First-principles data

When an In atom (neighbours O at 2.06, 2.12 and 2.12 Å; nearest metal Zn at 3.10 Å; 1.82 Å from the defect) with the most spin in its sphere at an O vacancy (charge +1; the missing O was bonded to 1 In, 1 Ga and 1 Zn; nearest metals In at 1.8 Å, Zn at 2.0 Å, Ga at 2.8 Å, In at 3.6 Å and Zn at 4.0 Å) in InGaZnO4 in a low-density amorphous state at 4.75 g/cm³ is calculated with r2SCAN (remark: a learned potential made the glass; this form is never the stable one in HSE06), the s contribution to the local spin moment in the PAW sphere is 0.130 electrons, the p-projected spin density integrated over the atomic PAW sphere is 0.105 electrons and the spin-up minus spin-down d occupation in the atom's PAW sphere is 0.002 electrons.